DFT results

* Nb at Hf's lattice site in an m-HfO2(010) stack between TiN(001) electrodes, 7-fold O-coordinated site in m-HfO2, 3.1 Å from the electrode's outermost plane at interface 1, 9.4×10¹³ cm⁻²: LAK (remark: one site in one model; includes another atom's leaving its site; includes a wider rearrangement of the stack; another form of the defect shifts it differently; only its sign was checked against measurements) shift of the electron barrier (positive if the effective work function rises) 0.21 eV